When amorphous Si65La29Al6 oxide is calculated with HSE06 (remark: a learned potential made the glass), the theoretical energy gap including band tails is 5.949 eV.